{"compound": "bare TiN(100) surface", "system": "H2 adsorbed on a full inhibitor layer of hexamethyldisilazane (bound by SiMe3(NHSiMe3) → Si2C6H18N* + ½ H2; 1.7 per nm²), 1.78 nm² surface unit cell", "method": "transition-state theory on optB88-vdW//r²SCAN+rVV10", "remark": "r2SCAN+rVV10 missed its lab check on layers' densities and losses", "log10 of the rate constant of molecular desorption in s⁻¹ (150 °C)": 11.4, "log10 of the rate constant of molecular desorption in s⁻¹ (250 °C)": 11.4, "log10 of the rate constant of molecular desorption in s⁻¹ (350 °C)": 11.3, "log10 of the rate constant of molecular desorption in s⁻¹ (450 °C)": 11.3}
{"compound": "amorphous In-Ga-Zn oxide (In:Ga:Zn = 1:2:1)", "system": "O atom (neighbours Ga at 1.81 Å (which has 4 O), Zn at 1.95 Å (4 O), In at 2.28 Å (4 O); 3.19 Å from the defect) at an O vacancy (charge 0; the missing O was bonded to 1 In and 2 Ga; nearest metals Ga at 1.4 Å, In at 1.7 Å, Ga at 2.9 Å, Zn at 3.3 Å and Ga at 3.4 Å)", "method": "HSE06 on r²SCAN geometries", "remark": "such values missed their lab check; a learned potential made the glass", "quadrupole coupling C_Q of ¹⁷O [MHz]": 4.89, "field-gradient asymmetry η": 0.40}
{"compound": "SiO2/Si3N4", "system": "N atom (bonded to 1 H at 1.01 Å and 2 Si at 1.67 to 1.68 Å; 6.7 Å into the amorphous Si3N4 from the interface) in a stack", "method": "r²SCAN ΔSCF on HSE06 geometries", "remark": "atoms' shifts narrowly missed their lab check; one small model of the interface", "core-level N 1s binding-energy shift (relative to the mean line inside the amorphous Si3N4) [eV]": 0.03}
{"compound": "abstraction SiHCl3(g) + H(g) → SiCl3(g) + H2(g)", "method": "CCSD(T)//ωB97X-D3(BJ)", "remark": "the same calculation in ωB97M-V missed its lab check on activation energies", "activation enthalpy at 298 K (from separated reactants, doublet path) [kJ/mol]": 16.2}
{"compound": "Ir", "space_group": "Fm-3m, #225", "system": "freestanding 3.11-nm-thick (111)-oriented thin film, slab of 14 atomic layers, ordered H adlayer (7.8 atoms/nm²) on the top surface, 300 K, transport along [1-21]", "method": "r2SCAN", "remark": "not checked against measurements", "ballistic conductance per width [G₀/nm]": 61.1, "ballistic conductance per cross-sectional area [×10¹⁵ S/m²]": 1.52, "ratio to the bulk's ballistic conductance per area": 0.765, "ratio to the bulk's conductivity (at the same constant relaxation time)": 0.606, "ratio to the clean film's ballistic conductance (along the same crystal direction)": 0.898}
{"compound": "1T-NiTe2", "space_group": "P-3m1", "system": "r2SCAN structure", "method": "LAK", "remark": "without dispersion, so weakly bound layers or chains may lie too far apart", "mean Fermi velocity [×10⁵ m/s]": 6.64}
{"compound": "Al in place of one Nb atom 0.7 Å below the Si-terminated NbSi2(10-12) surface", "method": "rev-vdW-DF2", "remark": "this method missed its lab check on pure metals", "substitution energy (Al taken from solid Al, Nb returned to solid Nb) [eV]": 1.40, "segregation energy (from the like site 4.1 Å deep, negative if this site is favored) [eV]": -1.64}
{"compound": "dissociation of adsorbed SiO into adsorbed O and adsorbed Si on the Si-terminated NiSi2(111) surface", "method": "rev-vdW-DF2", "O-Si distance in the transition state (breaking bond) [Å]": 2.85, "magnitude of the transition state's imaginary frequency (rigid slab) [cm-1]": 149, "net Bader charge on the adsorbate in the transition state [e]": -1.02, "zero-point correction to the forward barrier [eV]": -0.03}
{"compound": "amorphous In-Ga-Zn oxide (In:Ga:Zn = 1:1:2)", "system": "Zn atom (bonded to 4 O at 1.91 to 2.06 Å), defect-free, quenched sample 4", "method": "r2SCAN", "remark": "such values missed their lab check; a learned potential made the glass", "quadrupole coupling C_Q of ⁶⁷Zn [MHz]": 14.8, "field-gradient asymmetry η": 0.74}
{"compound": "the gas-phase dissociative ionization e⁻ + AlMe(OSiH3) → Al(OSiH3) + CH3⁺ + 2 e⁻", "method": "r²SCAN-D4//ωB97X-D3(BJ)", "remark": "not checked against measurements", "thermochemical threshold energy at 0 K [eV]": 11.66}
{"compound": "rocksalt-structured AlN with 8.33% of its cation sites taken by Ca and 8.33% by Ti", "system": "fully relaxed, single Al40Ca4Ti4N48 SQS", "method": "r²SCAN+rVV10", "effective coordination number of N": 5.7, "mean bond length of N [Å]": 2.052}
{"compound": "amorphous In-Ga-Zn-O (In:Ga:Zn = 4:1:1)", "system": "H atom (of a hydroxyl; nearest O at 0.973 and 2.08 Å; its O has In at 2.07 Å (which has 6 O), In at 2.21 Å (4 O), In at 2.54 Å (7 O)) at interstitial H (charge -1; as a hydroxyl; nearest metals In at 2.4 Å, In at 2.5 Å, In at 2.8 Å, In at 2.9 Å and In at 2.9 Å)", "method": "r2SCAN", "remark": "such values missed their lab check, which had only other elements; a learned potential made the glass; it may ionize in a larger cell; metals trap two of the electrons, and in HSE06 such forms are almost never as stable as charge +1; includes a lasting rearrangement of the glass", "quadrupole coupling C_Q of ²H [MHz]": 0.273, "field-gradient asymmetry η": 0.07}
{"compound": "clean (111) surface of copper in comparison with amorphous SiO2 bearing 4.1 OH per square nanometer", "system": "initial uptake of (cyclopentadienyl)tris(dimethylamido)hafnium after the inhibitor 1-hexyne (100 Pa; a layer with a one-molecule gap in each cell wherever it stays), partial pressure of the precursor: 10 Pa", "method": "transition-state theory on optB88-vdW//r²SCAN+rVV10 (no better than guessing on published processes)", "remark": "r2SCAN+rVV10 missed its lab check on sticking probabilities; first steps on ideal surfaces, not a film's selectivity; one patch of a glass that a learned potential made; the slab has a lower form; this approach missed its lab check on selectivity; uptake on Cu(111) is rough", "log10 of the uptake rate on Cu(111) over that on SiO2 (150 °C)": -0.1, "log10 of the uptake rate on Cu(111) over that on SiO2 (250 °C)": -28.0, "log10 of the uptake rate on Cu(111) over that on SiO2 (350 °C)": -24.5}
{"compound": "gas-phase dissociative electron attachment e⁻ + MoCpBr2 → MoCpBr + Br⁻", "method": "ωB97M-V//ωB97X-D3(BJ)", "remark": "not checked against measurements", "thermochemical threshold energy at 0 K [eV]": 0.06}
{"compound": "oxygen vacancy (V_O) in low-density amorphous InGaZnO4 (ρ = 5.53 g/cm³)", "system": "number of atoms: 168, sample index: 6, Fermi level: CBM, reference: ½O2", "method": "HISS", "remark": "a learned potential made the glass; not checked against measurements", "lowest formation energy plus long-range migration barrier (charge +2) [eV]": 4.98}
{"compound": "fluorine-doped silicate glass (SiOF) with 7 at% F (Si36F8O68 supercell)", "system": "one Ne atom, one amorphous cell, at its Si11O11 ring bottleneck, nearest atom 2.17 Å from the center in the gas-free matrix, minimum penetrant–matrix distance Ne–O 2.53 Å", "method": "transition-state theory on r²SCAN+rVV10", "remark": "not checked against measurements; the glass is a bond-switching model; uncertain by an order of magnitude or more; a real film may be far more permeable", "log10 of the permeability in mol/(m s Pa) (that cell's, dilute gas, 25 °C)": -16.6, "log10 of the permeability in mol/(m s Pa) (that cell's, dilute gas, 200 °C)": -15.5, "log10 of the permeability in mol/(m s Pa) (that cell's, dilute gas, 400 °C)": -14.9, "log10 of the permeability in mol/(m s Pa) (that cell's, dilute gas, 900 °C)": -14.2}
{"compound": "gas-phase dissociative ionization e⁻ + SiMe2I2 → SiMe2I⁺ + I + 2 e⁻", "method": "B2GP-PLYP-D3(BJ)//ωB97X-D3(BJ)", "remark": "not checked against measurements", "thermochemical threshold energy at 0 K [eV]": 9.86}
{"compound": "gaseous ReI", "system": "name: rhenium monoiodide", "method": "ωB97M-V without VV10//ωB97X-D3(BJ)", "remark": "a ground state's spin is unsure", "dipole moment [D]": 2.10}
{"compound": "amorphous In-Zn mixed oxide with a molar In-to-Zn ratio of 5:1", "system": "In atom (neighbours O at 2.03, 2.15, 2.16, 2.31 and 2.36 Å; H at 1.82 Å; nearest metal Zn at 2.98 Å; 1.82 Å from the defect) at interstitial H (charge -1; as H on metal; nearest metals In at 1.8 Å, In at 2.6 Å, In at 2.7 Å, In at 3.0 Å and In at 3.1 Å)", "method": "LAK on r²SCAN geometries", "remark": "such values missed their lab check, which had only other elements; a learned potential made the glass; usually not the lowest form at this charge", "quadrupole coupling C_Q of ¹¹⁵In [MHz]": 216, "field-gradient asymmetry η": 0.63}
{"compound": "α-quartz SiO2", "system": "O monovacancy complexed with interstitial H, charge +1, C1 symmetry, atom: the defect's H, with 1 Si as neighbours", "method": "r2SCAN", "remark": "further local modes may be missing", "single-atom (Einstein) wavenumber (stiffest axis, with all other atoms held) [cm-1]": 2274, "single-atom (Einstein) wavenumber (middle axis, with all other atoms held) [cm-1]": 848, "single-atom (Einstein) wavenumber (softest axis, with all other atoms held) [cm-1]": 827}
{"compound": "interstitial Al in amorphous MoN", "system": "relaxation started from the biggest holes in the network, averaged over sites", "method": "r2SCAN", "remark": "not checked against measurements; a learned potential made the glass", "solution energy (against bulk Al) [eV]": -1.18}
{"compound": "(2×1) reconstruction of clean Si(001)", "system": "band of the antisymmetric Si-H stretch of SiH3 bonded to Sn (one mode per cell) at the reacting site after the step SiH4(g) → SiH3* + H* (at the two atoms of one dimer (bare Si and bare Sn)), 2.4 nm² supercell", "method": "r²SCAN+rVV10", "remark": "the product may have lower forms", "harmonic wavenumber [cm-1]": 2231, "anharmonic wavenumber (Morse estimate) [cm-1]": 2154, "harmonic wavenumber with D in place of H [cm-1]": 1613}
{"compound": "baddeleyite-type HfO2", "system": "Mo substituting for Hf, charge -2, spin 1, about C1 symmetry, nucleus: Mo with 6 O at 2.06 to 2.36 Å, part of the defect and with the most spin", "method": "DD-PBE0 on HSE06 geometries", "remark": "this charge is never the stable one", "net spin on the atom (in its Voronoi cell) [electrons]": 1.785}
{"compound": "alpha-Al2O3", "space_group": "R-3c", "system": "interstitial Ni, charge 0, atom: Al with 5 O at 1.77 to 2.05 Å and 1 Ni at 2.15 Å, 2.2 Å from the defect", "method": "HSE06 ΔSCF on r²SCAN geometries", "remark": "such values missed their lab check, which had only other elements", "core-level Al 2p binding-energy shift (relative to the perfect crystal) [eV]": -0.52}